We ran rVV10 on trigonal AuCu2In in P3m1 and found that its DOS within ~0.2 eV of EF is 0.316 states/eV per atom.

When monoclinic CuAl in P2/m is calculated with WC, the DOS within ~0.2 eV of EF is 0.326 states/eV per atom.

When D022 NbGa3 is calculated with optB88-vdW, the DOS within ~0.2 eV of EF is 0.170 states/eV per atom and the avg. Fermi velocity vF is 3.258 10⁵ m/s.

When B2 AuZn ((001) in-plane biaxial strain of +1.6%) is calculated with revTPSS, the DOS within ~0.2 eV of EF is 0.230 states/eV per atom, the avg. Fermi velocity vF is 14.82 10⁵ m/s, the directionally averaged bare plasma frequency is 9.529 eV, the Drude plasma frequency for light polarized in the basal plane is 9.555 eV, the c-axis unscreened plasma energy is 9.479 eV and the direction-averaged ρλ is 8.117 10⁻¹⁶ Ω m².

We ran r²SCAN on rock-salt NbC and found that its DOS within ~0.2 eV of EF is 0.345 states/eV per atom and its avg. Fermi velocity vF is 8.594 10⁵ m/s.

We ran PBEsol on Nb2WCN2 in P3m1 and found that its DOS within ~0.2 eV of EF is 0.195 states/eV per atom, its Hill-averaged shear modulus GH is 235.0 GPa, its E_VRH is 577.1 GPa, its c11 is 625.8 GPa, its c12 is 237.9 GPa and its c13 is 159.7 GPa.

We ran r²SCAN on tetragonal Zr2TaWN2 in P4mm and found that its DOS within ~0.2 eV of EF is 0.798 states/eV per atom.

We ran PBEsol on tetragonal Zr2Ni in I4/mcm (+2.4% axial strain in the [100] direction) and found that its DOS within ~0.2 eV of EF is 1.035 states/eV per atom, its directionally averaged bare plasma frequency is 3.235 eV, its direction-averaged ρλ is 13.21 10⁻¹⁶ Ω m², its strain energy per atom is 2.556 meV atom⁻¹ and its stress along the uniaxial loading direction (positive for tension) is 1.864 GPa.

We ran r²SCAN on rhombohedral Bi (remark: doubtful) and found that its DOS within ~0.2 eV of EF is 0.064 states/eV per atom.

When hexagonal TaB2 is calculated with LDA, the DOS within ~0.2 eV of EF is 0.315 states/eV per atom, the avg. Fermi velocity vF is 9.082 10⁵ m/s, the directionally averaged bare plasma frequency is 9.186 eV, the Drude plasma frequency for light polarized in the basal plane is 9.089 eV, the c-axis unscreened plasma energy is 9.376 eV and the direction-averaged ρλ is 5.744 10⁻¹⁶ Ω m².

When full-Heusler TiNi2Sn (under 4 GPa) is calculated with LDA, the DOS within ~0.2 eV of EF is 0.610 states/eV per atom and the avg. Fermi velocity vF is 3.244 10⁵ m/s.

When B2 ZrRu in Pm-3m (at 8 GPa) is calculated with r²SCAN, the DOS within ~0.2 eV of EF is 0.257 states/eV per atom and the avg. Fermi velocity vF is 7.859 10⁵ m/s.